Calculated properties

With LAK on r²SCAN geometries, we obtain for Mn-doped InGaZnO₄ (R3m, 11.1% of Zn sites substituted, 1.4×10²¹ cm⁻³) (crystal with Ga and Zn in separate layers, periodic array of neutral dopants, at the undoped r2SCAN lattice, no spin-orbit coupling) (remark: not checked against measurements; the valence band edge is ill-defined) a doping-induced valence-band-edge shift ΔE_v for the lowest split component (majority spin) of -0.193 eV, a spectral weight w of the lowest-lying sublevel of the majority-spin valence-band edge of 64 %, a dopant-induced shift ΔE of the second-lowest sublevel of the majority-spin valence-band edge of 1.305 eV and a share of the valence-band-edge spectral weight in its second-lowest split component (majority spin) of 27 %.
Calculations on 3.0×10²¹ cm⁻³ Zn-doped SiC (polytype 4H, P63mc, Si-site dopant fraction 6.25%) (periodic array of neutral dopants, site beside 4 C (hexagonal), at the undoped r2SCAN lattice, site symmetry 3m, no spin-orbit coupling) with r2SCAN meta-GGA (remark: not checked against measurements; another form is close in energy, and other methods may prefer it; its carriers are neither clearly free nor bound; the valence band edge is ill-defined) yield a doping-induced valence-band-edge shift ΔE_v for the lowest split component (majority spin) of -0.253 eV, a spectral weight w of the lowest-lying sublevel of the majority-spin valence-band edge of 54 %, a dopant-induced shift ΔE of the second-lowest sublevel of the majority-spin valence-band edge of 0.587 eV and a share of the valence-band-edge spectral weight in its second-lowest split component (majority spin) of 38 %.
Calculations on Sb-doped InGaZnO₄ (R3m, 25% of Ga sites substituted, 3.1×10²¹ cm⁻³) (crystal with Ga and Zn in separate layers, periodic array of neutral dopants, at the undoped r2SCAN lattice, site symmetry m, no spin-orbit coupling) with HSE06 on r²SCAN geometries (remark: not checked against measurements) yield a shift caused by doping in the lowest of the levels split from the top of the valence band of -0.092 eV, a spectral weight of the lowest VBM-derived level of 38 %, a doping-induced shift of the second-lowest sublevel of the split valence band edge of 0.009 eV and a weight of the second-lowest split VBM level in the spectral function of 40 %.
Calculations on GaAlAs₂:Cd (P-4m2, 12.5% of Ga sites, [Cd] = 1.4×10²¹ cm⁻³) (ordered alloy, periodic array of neutral dopants, at the undoped r2SCAN lattice, no spin-orbit coupling) with r2SCAN meta-GGA (remark: not checked against measurements) yield a shift caused by doping in the lowest of the levels split from the top of the valence band of -0.646 eV, a spectral weight of the lowest VBM-derived level of 9 %, a doping-induced shift of the second-lowest sublevel of the split valence band edge of 0.172 eV and a weight of the second-lowest split VBM level in the spectral function of 89 %.
Calculations on GaN (hexagonal, P63mc) with 6.25% Bi occupancy on the N site (2.7×10²¹ cm⁻³) (periodic array of neutral dopants, at the undoped r2SCAN lattice, no spin-orbit coupling) with HSE06 on r²SCAN geometries (remark: not checked against measurements) yield a shift caused by doping in the lowest of the levels split from the top of the valence band of -0.736 eV, a spectral weight of the lowest VBM-derived level of 9 %, a doping-induced shift of the second-lowest sublevel of the split valence band edge of -0.212 eV, a weight of the second-lowest split VBM level in the spectral function of 64 %, a shift on doping of the third-lowest level of the split valence band edge of 2.730 eV and a third-lowest split VB-edge level spectral weight of 15 %.
With HSE06 on r²SCAN geometries, we obtain for 1.3×10²¹ cm⁻³ Mn-doped SiC (polytype 4H, P63mc, Si-site dopant fraction 2.78%) (periodic array of neutral dopants, site beside 4 C (quasi-cubic), at the undoped r2SCAN lattice, site symmetry 3m, no spin-orbit coupling) (remark: not checked against measurements; another form is close in energy, and other methods may prefer it) a doping-induced valence-band-edge shift ΔE_v for the lowest split component (majority spin) of -0.131 eV, a spectral weight w of the lowest-lying sublevel of the majority-spin valence-band edge of 82 %, a dopant-induced shift ΔE of the second-lowest sublevel of the majority-spin valence-band edge of 1.734 eV and a share of the valence-band-edge spectral weight in its second-lowest split component (majority spin) of 12 %.
Calculations on bulk AlP (F-43m) in which 3.12% of the aluminum sites are occupied by magnesium (impurity density 7.6×10²⁰ cm⁻³) (periodic array of neutral dopants, at the undoped r2SCAN lattice, no spin-orbit coupling) with HSE06 on r²SCAN geometries (remark: not checked against measurements) yield a shift caused by doping in the lowest of the levels split from the top of the valence band of -0.435 eV, a spectral weight of the lowest VBM-derived level of 8 %, a doping-induced shift of the second-lowest sublevel of the split valence band edge of 0.107 eV and a weight of the second-lowest split VBM level in the spectral function of 91 %.
With TASK on r²SCAN geometries, we obtain for GaAlAs₂:Cd (P-4m2, 12.5% of Al sites, [Cd] = 1.4×10²¹ cm⁻³) (ordered alloy, periodic array of neutral dopants, at the undoped r2SCAN lattice, no spin-orbit coupling) (remark: not checked against measurements) a shift caused by doping in the lowest of the levels split from the top of the valence band of -0.734 eV, a spectral weight of the lowest VBM-derived level of 10 %, a doping-induced shift of the second-lowest sublevel of the split valence band edge of 0.216 eV and a weight of the second-lowest split VBM level in the spectral function of 86 %.
Calculations on 4H-SiC (P63mc) with In on 1.56% of the Si sites (7.6×10²⁰ cm⁻³) (periodic array of neutral dopants, site beside 4 C (hexagonal), at the undoped r2SCAN lattice, site symmetry 3m, no spin-orbit coupling) with TASK on r²SCAN geometries (remark: not checked against measurements; another form is close in energy, and other methods may prefer it; its carriers are neither clearly free nor bound; the valence band edge is ill-defined) yield a ΔE_VBM (doped − undoped, lowest sublevel, minority spin) of -0.208 eV, a spectral weight of the lowest minority-spin level formed by the splitting of the top of the valence band of 39 %, a doping-induced shift of the second-lowest level of the split valence band edge (minority spin) of 0.180 eV and a minority-spin spectral weight carried by the second-lowest level arising from the splitting of the valence band maximum (VBM) of 59 %.
With TASK on r²SCAN geometries, we obtain for GaAlAs₂:O (P-4m2, 6.25% of As sites, [O] = 1.4×10²¹ cm⁻³) (ordered alloy, periodic array of neutral dopants, at the undoped r2SCAN lattice, site symmetry mm2, no spin-orbit coupling) (remark: not checked against measurements; another form is close in energy, and other methods may prefer it) a doping-induced valence-band-edge shift ΔE_v for the lowest split component (majority spin) of -0.175 eV, a spectral weight w of the lowest-lying sublevel of the majority-spin valence-band edge of 79 %, a dopant-induced shift ΔE of the second-lowest sublevel of the majority-spin valence-band edge of 1.674 eV and a share of the valence-band-edge spectral weight in its second-lowest split component (majority spin) of 8 %.
With r2SCAN meta-GGA, we obtain for Mn-doped β-Ga₂O₃ (C2/m, 4.17% of Ga sites substituted, 1.6×10²¹ cm⁻³) (periodic array of neutral dopants, site beside 6 O, at the undoped r2SCAN lattice, site symmetry m, no spin-orbit coupling) (remark: not checked against measurements; another form is close in energy, and other methods may prefer it) a doping-induced valence-band-edge shift ΔE_v for the lowest split component (majority spin) of -0.029 eV, a spectral weight w of the lowest-lying sublevel of the majority-spin valence-band edge of 77 %, a dopant-induced shift ΔE of the second-lowest sublevel of the majority-spin valence-band edge of 0.082 eV and a share of the valence-band-edge spectral weight in its second-lowest split component (majority spin) of 19 %.
With TASK on r²SCAN+rVV10 geometries, we obtain for 2H-WS₂:Hf (P63/mmc, [Hf] = 7.7×10²⁰ cm⁻³, 4.17% of W sites) (bulk layered crystal, periodic array of neutral dopants, at the undoped r2SCAN+rVV10 lattice, no spin-orbit coupling) (remark: not checked against measurements; its carriers just fill a band of the ordered array, and might be free in a random alloy) a shift caused by doping in the lowest of the levels split from the top of the valence band of -0.733 eV, a spectral weight of the lowest VBM-derived level of 11 %, a doping-induced shift of the second-lowest sublevel of the split valence band edge of 0.160 eV and a weight of the second-lowest split VBM level in the spectral function of 87 %.